Calculated properties

formula, space group, system, method, remark, result
amorphous SiO2 with 4.1 OH per nm², -, "band of the antisymmetric N-C stretch of CH3 bonded to N (mixed with the rock of CH3 bonded to N; one mode per cell) at the reacting site before the step O-H* + (O)2Hf(C5H5)(NMe2)* → (O)3Hf(C5H5)* + HNMe2 (earlier: HfCp(NMe2)3 binds at O-H and loses NMe2 as HNMe2, then the grafted group loses NMe2 as HNMe2 to another O-H), 1.5 nm² cell", PBEsol, "such values missed their lab check in r2SCAN+rVV10; one small patch, and a learned potential made the glass", harmonic frequency 1163 1/cm
amorphous indium-gallium oxide (3:1 In:Ga), -, "O atom (neighbours Ga at 1.93 Å (which has 4 O), In at 2.11 Å (5 O), In at 2.21 Å (6 O), In at 2.24 Å (6 O)), defect-free, quenched sample 5, 1 eV broadening, energy scale calibrated to ZnO's measured peak", r2SCAN with a full core hole, not checked against measurements; a learned potential made the glass, oxygen K-edge photoabsorption cross section at peak 1 of 2 1.16 Mb; absolute height of the 2nd of 2 peaks in the oxygen K-edge absorption spectrum 0.94 Mb
"one Ca atom on a free-standing 1H-MoSe2 monolayer with an Se tetravacancy, two adjacent sites vacant in both the top and bottom faces", -, -, RPBE on r2SCAN+rVV10 geometries, not checked against measurements; assumes that the spin changes freely; leaving the opening costs more, "ΔE‡ for passage through the sheet, relative to the landing site 1.36 eV"
HfZrO4, Pc, "Sr on Hf's site next to Ti on Hf's site, polar orthorhombic phase, Hf and Zr in alternate (001) planes, charge -1, spin 1/2, about C1 symmetry, nucleus: Zr with 7 O at 2.02 to 2.40 Å, 2.1 Å from the atom with the most spin", DD-PBE0 on HSE06 geometries, this charge is never the stable one, ⁹¹Zr nuclear quadrupole coupling constant (NQCC) 27.5 MHz; local spin population from Voronoi analysis -0.012 electrons
rutile SnO2(110) fluorinated to a coverage of 9.3 F atoms/nm², -, "reaction Sn* + 4 F* + 4 iPrOH(g) → Sn vacancy + Sn(OiPr)4(g) + 4 HF(g) at a top Sn atom (originally bonded to 5 O and 1 F), 1.29 nm² cell", HSE06-D3(BJ)//r2SCAN+rVV10, r2SCAN+rVV10 missed its lab check on which materials etch; sensitive to the slab's thickness, total reaction energy per atom removed 6.61 eV
"Ta at the Rh/SiO2 coincidence phase boundary, (111) plane of Rh against the O-terminated (0001) plane of α-quartz SiO2", -, "one solute atom per 0.81 nm², matched at 13:4 surface cells, rotated by 13.9°, SiO2 strained by -1.5% and -1.5%", RPBE, "not checked against measurements; an idealized interface, with no sites tried inside the SiO2; may depend strongly on the coverage", "minimum segregation energy over all sites, relative to a substitutional site in bulk Rh (negative if bound) -2.44 eV"
tungsten, Im-3m, Rh dissolved, PBEsol on r2SCAN geometries, the same calculation in r2SCAN missed its lab check on differences between solutes, "activation energy for vacancy-mediated diffusion at equilibrium, referenced to the most stable site 4.50 eV"
reaction Al(Me-amd)Cl* → Al(Me-amd)* + Cl* on Al/Cu-terminated θ-CuAl2(101), -, "Me-amd: N,N'-dimethylacetamidinate", RPBE//rev-vdW-DF2, this method puts whole depositions too far uphill, energy of reaction with all species adsorbed separately 0.09 eV